Task: estimate the HSE06 result for Ge4S5O3 in P1.
Answer: longitudinal wave speed cL in a polycrystal 3.788 km s⁻¹, transverse acoustic velocity vT in polycrystalline form 2.415 km s⁻¹ and elastic Debye temperature θD 284.5 K

Task: estimate the PBEsol result for Ti₃NbAl₂Ru₆ in C2/m.
Answer: longitudinal wave speed cL in a polycrystal 6.639 km s⁻¹, transverse acoustic velocity vT in polycrystalline form 3.617 km s⁻¹ and elastic Debye temperature θD 497.9 K

Task: estimate the PBEsol result for ordered Al₀.₇₅In₀.₂₅P₀.₇₅Sb₀.₂₅ in Pmm2.
Answer: longitudinal wave speed cL in a polycrystal 5.796 km s⁻¹, transverse acoustic velocity vT in polycrystalline form 3.204 km s⁻¹ and elastic Debye temperature θD 370.4 K

Q: What does PBEsol give for Nb₆TiPt in Pm3̄?
A: The longitudinal wave speed cL in a polycrystal is 5.564 km s⁻¹, the transverse acoustic velocity vT in polycrystalline form is 2.844 km s⁻¹ and the elastic Debye temperature θD is 367.7 K.

Q: What does PET-MAD-S 1.6 (machine-learned potential) give for LaPt₄Pd in F4̄3m?
A: The longitudinal wave speed cL in a polycrystal is 3.853 km s⁻¹, the transverse acoustic velocity vT in polycrystalline form is 1.759 km s⁻¹ and the elastic Debye temperature θD is 223.8 K.

Task: estimate the PBEsol result for Ca3Ag2Cu in Cmmm.
Answer: longitudinal wave speed cL in a polycrystal 3.790 km s⁻¹, transverse acoustic velocity vT in polycrystalline form 2.020 km s⁻¹ and elastic Debye temperature θD 235.7 K

Task: estimate the r2SCAN result for In₂SnTe₄S in P1 (remark: doubtful: it relaxed to a cell whose proportions differ from the given one's by over 8%).
Answer: longitudinal wave speed cL in a polycrystal 2.219 km s⁻¹, transverse acoustic velocity vT in polycrystalline form 1.248 km s⁻¹ and elastic Debye temperature θD 121.3 K

Task: estimate the MACE-MPA-0 (machine-learned potential) result for MgScNi₄ in F4̄3m.
Answer: longitudinal wave speed cL in a polycrystal 5.828 km s⁻¹, transverse acoustic velocity vT in polycrystalline form 3.150 km s⁻¹ and elastic Debye temperature θD 440.9 K

Task: estimate the PBEsol result for TiW₂RuN₂ in Imm2.
Answer: longitudinal wave speed cL in a polycrystal 6.007 km s⁻¹, transverse acoustic velocity vT in polycrystalline form 3.103 km s⁻¹ and elastic Debye temperature θD 456.5 K

Q: What does PET-OMat-S (machine-learned potential) give for MgRhPtAl in F4̄3m?
A: The longitudinal wave speed cL in a polycrystal is 4.749 km s⁻¹, the transverse acoustic velocity vT in polycrystalline form is 2.297 km s⁻¹ and the elastic Debye temperature θD is 314.8 K.

Q: What does MACE-MPA-0 (machine-learned potential) give for LiHfPtGa in F4̄3m?
A: The longitudinal wave speed cL in a polycrystal is 4.543 km s⁻¹, the transverse acoustic velocity vT in polycrystalline form is 2.269 km s⁻¹ and the elastic Debye temperature θD is 304.1 K.

Q: What does SevenNet-0 (machine-learned potential) give for TaTiW2 in Fm-3m?
A: The longitudinal wave speed cL in a polycrystal is 4.178 km s⁻¹, the transverse acoustic velocity vT in polycrystalline form is 1.583 km s⁻¹ and the elastic Debye temperature θD is 210.1 K.